Simulation summary

Compound & Symmetry & System & Method & Remark & Result \\
\hline
cyclo[C(CH2CH3)(SiI2)CHCHCHCH]* → cyclo[C(CH2CH3)(SiI)CHCHCHCH]* + I* on CsCl-type RuSi(110) with mixed Ru/Si termination & - & - & optB88-vdW//rev-vdW-DF2 & not checked against measurements & reaction energy with each species adsorbed separately -0.11 eV \\
F-terminated α-cristobalite SiO2(101) (4.9 F nm⁻²) & - & etch step (*O)2SiF2 + COF2(g) → (*O)SiF3 + *OCOF (COF2 breaking the Si-O back bond; once the site has reacted with 1 HF), in-plane cell area of 1.63 nm² & r2SCAN+rVV10 & this method missed its lab check on barriers & activation barrier relative to the adsorbed reactants 1.79 eV; transition-state energy relative to the separated reactants 1.49 eV; reverse activation barrier 1.78 eV; overall energy barrier (largest rise from any state to a later one) 1.79 eV \\
α-GeSe & Pnma & W on Ge's site & DD-RSH-CAM & this charge state isn't settled & nearest-neighbour W–Ge distance, charge state -2 2.48 Å; off-center displacement of W (charge state -2) 0.91 Å \\
bare TiN(100) & - & HfCl4 adsorbed on a full inhibitor layer of butylphosphonic acid (bound by BuPO3H2 → PC4H10O3* + ½ H2; 5.6 per nm²), less one molecule per cell,, 1.78 nm² cell, gas at 10 Pa & transition-state theory on rev-vdW-DF2//r2SCAN+rVV10 & not checked against measurements; with estimated vibrations & base-10 logarithm of the equilibrium fractional coverage of the intact adsorbate at 250 °C, without reactions -9.8 \\
Al–O bond cleavage by NH3 in the aluminum silicate cluster model Al(OH)2(H2O)-OSi(OH)3 in aqueous solution & - & 3 extra explicit H2O, [etchant] = 1 M, incoming ligand coordinates to the metal first & PBE0-D3(BJ)/SMD//B3LYP-D4 & this method missed its lab check; includes the metal's uptake of water; the metal may hold too few waters; forms with a further bridge, which can be much lower, were left out & ΔG(separated reactants → product complex) at 25 °C -4.6 kJ/mol \\
dissociative electron capture by gaseous CrO2Br to give CrOBr + O⁻ & - & - & B2GP-PLYP-D3(BJ)//ωB97X-D3(BJ) & not checked against measurements; the double hybrid and the other functionals disagree; spin-contaminated & thermodynamic threshold energy at 0 K 4.37 eV \\
Rb2Zn5Sb4 & #63 & r2SCAN cell and atomic positions, with c > a > b & PBEsol + Boltzmann transport with a constant mean free path & the same calculation in r2SCAN missed its lab check; without dispersion, so weakly bound layers or chains may lie too far apart; its Fermi surface is small, so slight doping could change this greatly; it has a gap, or nearly one, in some functional, so may be no metal; a component's sign depends on the scattering that is assumed; so anisotropic that a polycrystal's value can lie far from the mean & normal Hall coefficient at 295 K (low field along a, negative for n-type conduction) 34.6 ×10⁻¹⁰ m³/C; normal Hall coefficient at 295 K (low field along b, negative for n-type conduction) -28.1 ×10⁻¹⁰ m³/C; 295 K low-field ordinary Hall coefficient (B along c, electrons negative, holes positive) 98.1 ×10⁻¹⁰ m³/C; ordinary Hall coefficient R0 in the weak-field limit at 295 K, averaged over directions (negative for electron-like carriers) 34.9 ×10⁻¹⁰ m³/C \\
DMATMS/W(110) adsorption system with a bare substrate surface & - & molecular adsorption, coverage 0.88 nm⁻² & r2SCAN+rVV10 & this method missed its lab check & adsorption energy, defined as E(adsorbate/surface) − E(surface) − E(free adsorbate) -1.38 eV \\
gaseous RuS3 & - & name: ruthenium trisulfide & ωB97M-V//ωB97X-D3(BJ) & not checked against measurements; unsure, as CCSD(T) disagrees; the double hybrid and the other functionals disagree; spin-contaminated & adiabatic IE with rearrangement upon ionization 7.96 eV \\
amorphous indium gallium zinc oxide with an atomic ratio of In:Ga:Zn = 10:1:1 & - & In atom (bonded to 5 O; to 6 O without the defect; 2.32 Å from the defect) at an O vacancy holding one H (charge +1; as H on metal; the missing O was bonded to 4 In; nearest metals In at 2.2 Å, In at 2.2 Å, In at 2.3 Å, In at 2.3 Å and In at 3.4 Å) & LAK on r2SCAN geometries & such values missed their lab check, which had only other elements; a learned potential made the glass & ¹¹⁵In quadrupolar coupling constant C_Q 272 MHz \\
reduced-density amorphous InGaZnO4 (ρ = 4.75 g cm⁻³) & - & O atom (neighbours Ga at 1.87 Å (which has 4 O), In at 2.09 Å (5 O), In at 2.21 Å (5 O), In at 2.54 Å (4 O); 2.4 Å from the defect) at an O vacancy (charge 0; the missing O was bonded to 2 In and 1 Ga; nearest metals Ga at 1.9 Å, In at 1.9 Å, In at 2.4 Å, Zn at 3.3 Å and Zn at 3.4 Å) & r2SCAN meta-GGA & not checked against measurements; a learned potential made the glass; the structure isn't a minimum in HSE06; with the core hole its sign may differ & initial-state O 1s core-level binding energy shift relative to the O average in the defect-free film 0.72 eV; initial-state O 1s core-level binding energy shift relative to the same atom in the defect-free structure 0.90 eV \\
5-cation-layer rutile (P42/mnm) GeO2(100) slab in vacuum & - & before adsorption & r2SCAN+rVV10 & not checked against measurements & σ_surf along the 2.88 Å cell vector (tension-positive convention) 6.10 N/m; in-plane surface stress normal to the 2.88 Å lattice vector (positive = tensile) -0.75 N/m; surface shear stress magnitude along the 2.88 Å cell vector 0.00 N/m \\
CuAl2 (copper dialuminide) & #140 & Cr_Al & r2SCAN + defect scattering theory & not checked against measurements; the functionals differ widely & orientationally averaged specific residual resistivity (dilute limit) 7.89 μΩ cm per at.%; specific residual resistivity along the a axis (dilute limit) 8.37 μΩ cm per at.%; specific residual resistivity along the c axis (dilute limit) 6.92 μΩ cm per at.% \\
Si(110) covered with adsorbed Cl & - & band of the Si-Cl stretch of Cl bonded to Si (one mode per cell) at the reacting site before the step H(g) + Cl* → HCl(g) (at a surface Si atom), simulation cell of 1.3 nm² & rev-vdW-DF2 & not checked against measurements & absolute IR intensity A per cell (E-field perpendicular to the surface) 6.1 km/mol \\
a free-standing (111) film of 5 cation layers cut from polar orthorhombic (Pca21) HfO2 & - & polar axis c, with 5 H2O taken up on each face per 45 Å² cell & r2SCAN+rVV10 & not checked against measurements; some molecules are loosely bound and turn easily; sensitive to the arrangement of H; the k-mesh can miss a band edge & electron affinity E_vac − EC (bulk EC, surface with positive bound polarization charge) 0.15 eV; electron affinity (EA) based on the bulk conduction band edge, on the face with negative polarisation charge 3.36 eV \\
LiRhGa2 & #225 & - & HSE06 hybrid DFT & not checked against measurements & resistivity–mean free path product, constant-λ approximation 8.21 ×10⁻¹⁶ Ω m² \\